1. lithium molybdenum sulfide Li2Mo3S4 (No. 1), neutral sulfur vacancy (VS), under sulfur-rich conditions: DFT-r2SCAN defect formation energy 3.89 eV
2. scandium iron silicide ScFe10Si2 (No. 12): DFT-r2SCAN largest atomic moment 2.75 μB, magnetisation 1.70 T, size of the spin polarisation at Fermi level 21 %, lead of parallel spins over the best other order 153 meV per magnetic atom
3. Y2HfN (Immm): DFT-r2SCAN surface energy of the lowest termination of the easiest face at the N-rich limit 0.99 J/m², work function of the lowest termination of the easiest face at the N-rich limit 2.85 eV
4. La3BiS6 (P21/m): DFT-r2SCAN energy of formation -1.99 eV per atom